Task: estimate the r2SCAN+rVV10 with HSE06 band edges result for trigonal MgCl2 (0001)/tetragonal AgAlS2 (110).
Answer: valence band lineup (MgCl2 measured from AgAlS2) -2.08 eV and conduction band lineup (MgCl2 measured from AgAlS2) 1.73 eV

Task: estimate the r2SCAN+rVV10 result for rhombohedral NaScO2 (10-14) with a cubic NaCl (100) overlayer.
Answer: ideal work of separation 0.320 J/m², minimum interfacial distance 2.46 Å and interfacial dipole energy 0.260 eV

Q: What does DFT (r2SCAN) give for orthorhombic strontium hafnate (space group Pnma, no. 62)?
A: The density ρ is 7.64 g/cm³, the E_hull (compound itself excluded from the hull) is -49 meV per atom and the E_coh is 6.99 eV atom⁻¹.
As measured, it has a density of 7.6 g/cm³ (orthorhombic perovskite).

Task: estimate the r2SCAN+rVV10 with HSE06 band edges result for P42/mnm ZnF2(100) on Cmcm Ta3N5(001).
Answer: valence band lineup (ZnF2 measured from Ta3N5) -3.53 eV and conduction band lineup (ZnF2 measured from Ta3N5) 0.389 eV

Task: estimate the r2SCAN+rVV10 result for rhombohedral SrNiF6 (10-10) with a rhombohedral BaTiF6 (11-20) overlayer.
Answer: ideal work of separation 0.230 J/m², minimum interfacial distance 2.53 Å and interfacial dipole energy -0.104 eV

Task: estimate the r2SCAN+rVV10 with HSE06 band edges result for Fm-3m Au(100) on P42/mnm FeF2(001) (remark: this method failed a lab check: a barrier's change between two metals on one substrate).
Answer: φ_Bn 2.02 eV and φ_Bp 1.69 eV

Task: estimate the r2SCAN+rVV10 with HSE06 band edges result for the Sn (100)/monolayer arsenene junction (remark: this method failed a lab check: a barrier's change between two contacts, against spectra).
Answer: φ_Bn 0.694 eV and φ_Bp 1.41 eV

Task: estimate the r2SCAN+rVV10 result for orthorhombic Bi2TeO5 (100) with a cubic AgCl (100) overlayer.
Answer: ideal work of separation 0.528 J/m², minimum interfacial distance 2.43 Å and interfacial dipole energy 0.618 eV

Q: What does r2SCAN+rVV10 give for Fm-3m Ir(100) on I4/mmm Sr3Ti2O7(001) (remark: this method failed a lab check: work of separation)?
A: The ideal work of separation is 1.43 J/m².

Task: estimate the r2SCAN+rVV10 result for triclinic HfZrO4 (001) [baddeleyite (001)] with a B1 KF (100) overlayer.
Answer: ideal work of separation 0.993 J/m², minimum interfacial distance 2.16 Å and interfacial dipole energy -2.89 eV

Q: What does r2SCAN+rVV10 with HSE06 band edges give for monoclinic Pb2O3 (10-1)/antiferroelectric PbZrO3 (100), fit 2?
A: The valence band lineup (Pb2O3 measured from PbZrO3) is -1.04 eV and the conduction band lineup (Pb2O3 measured from PbZrO3) is -2.58 eV.

Q: What does r2SCAN+rVV10 give for pyroxene-type BiGaO3 (010) with an orthorhombic MgSiN2 (010) overlayer, fit 2?
A: The ideal work of separation is 1.11 J/m², the minimum interfacial distance is 1.94 Å and the interfacial dipole energy is 1.97 eV.

Task: estimate the hybrid DFT (HSE06) result for Hf2CdCaO6 (space group R-3, no. 148).
Answer: calculated E_g (direct) 5.37 eV and calculated electronic band gap E_g with SOC included 5.17 eV

Task: estimate the DFT (r2SCAN) result for WV3B2 (space group Amm2, no. 38).
Answer: bulk modulus B_0 272 GPa

Q: What does r2SCAN+rVV10 with HSE06 band edges give for matlockite-type BaHCl (001)/tetragonal LaOF (001)?
A: The valence band lineup (BaHCl measured from LaOF) is 0.637 eV and the conduction band lineup (BaHCl measured from LaOF) is -1.32 eV.

Task: estimate the r2SCAN+rVV10 with HSE06 band edges result for an orthorhombic Ru5Si3 (010) contact to cubic ZnS (100) (remark: this method failed a lab check: a barrier's change between two metals on one substrate).
Answer: φ_Bn 1.63 eV and φ_Bp 1.78 eV

Task: estimate the r2SCAN+rVV10 result for P4/mmm Ba2Nb5O9(001) on Fm-3m SrS(100) (remark: this method failed a lab check: work of separation).
Answer: ideal work of separation 1.90 J/m²

Q: What does DFT (r2SCAN) give for Hf2ZrO3 (space group P-62m)?
A: The bulk modulus B_0 is 222 GPa.

Task: estimate the r2SCAN+rVV10 with HSE06 band edges result for orthorhombic NaAlF4 (010)/orthorhombic BaZnF4 (010).
Answer: valence band lineup (NaAlF4 measured from BaZnF4) -0.799 eV and conduction band lineup (NaAlF4 measured from BaZnF4) 1.33 eV

Q: What does r2SCAN+rVV10 with HSE06 band edges give for trigonal MgCl2 (0001)/hexagonal LaSeF (0001)?
A: The valence band lineup (MgCl2 measured from LaSeF) is -4.45 eV and the conduction band lineup (MgCl2 measured from LaSeF) is 0.101 eV.

Q: What does r2SCAN+rVV10 with HSE06 band edges give for Pnma Ir2Si(001) on Pnma Ca2GeO4(010) (remark: this method failed a lab check: a barrier's change between two metals on one substrate)?
A: The φ_Bn is 1.63 eV and the φ_Bp is 3.82 eV.

Task: estimate the DFT (r2SCAN) result for In3Sn4O12 (space group R3).
Answer: formation energy from the elements -1.8 eV atom⁻¹

Task: estimate the r2SCAN+rVV10 result for rutile-type MgF2 (101) covered by V (110).
Answer: interface distance d_int 1.88 Å

Task: estimate the r2SCAN+rVV10 result for corundum-type Cr2O3 (01-12) with an orthorhombic AlGaN2 (100) [wurtzite (11-20)] overlayer.
Answer: ideal work of separation 3.60 J/m², minimum interfacial distance 1.83 Å and interfacial dipole energy 0.0882 eV

Task: estimate the r2SCAN+rVV10 result for tetragonal BaWO4 (001) with a bct In (101) overlayer.
Answer: minimum interfacial distance 2.62 Å and interfacial dipole energy 0.663 eV

Task: estimate the DFT (r2SCAN) result for a (100)-oriented surface of AlScYLaO6 (space group P42/n, no. 86).
Answer: surface energy per unit area 1.6 J/m²

Q: What does DFT (r2SCAN) give for the (110) surface of ErOsIr (space group Imma)?
A: The workfunction is 4.0 eV.

Task: estimate the r2SCAN+rVV10 with HSE06 band edges result for cubic NaCl (100)/hexagonal WSe2 (0001).
Answer: valence band lineup (NaCl measured from WSe2) -2.48 eV and conduction band lineup (NaCl measured from WSe2) 2.79 eV

Q: What does r2SCAN+rVV10 give for A-type sesquioxide-type La2O3 (0001) covered by Pt (111) (remark: this method failed a lab check: a work of adhesion's change between two substrates)?
A: The contact angle θ is 110 °.

Q: What does r2SCAN+rVV10 with HSE06 band edges give for orthorhombic Y3TaO7 (110)/m-LaVO4 (001)?
A: The valence band lineup (Y3TaO7 measured from LaVO4) is 0.544 eV and the conduction band lineup (Y3TaO7 measured from LaVO4) is 0.491 eV.

Q: What does DFT (r2SCAN) give for Ga3Zr4Lu2N3 (space group Cmcm, no. 63)?
A: The bulk modulus B_0 is 135 GPa.

Task: estimate the r2SCAN+rVV10 result for P31c Ge3N4(10-10) on I-42d CuInS2(101).
Answer: ideal work of separation 1.13 J/m², minimum interfacial distance 2.06 Å and interfacial dipole energy -1.24 eV